Computed values

## rhombohedral Li₂CdZnAs₂ in R3m
r2SCAN meta-GGA results
E_form: -0.6 eV atom⁻¹

## trigonal Ti₃Ta₂NbC₆ in P3̄m1
DFT-LDA results
remark: doubtful: it includes the strain energy of another functional's geometry
E_form: -0.8 eV atom⁻¹

## monoclinic ZnN₂ in C2/m
RPA@r²SCAN results
E_form: 0.3 eV atom⁻¹

## rhombohedral YNbN₂ in R3̄m
HSE06 hybrid DFT results
E_form: -1.5 eV atom⁻¹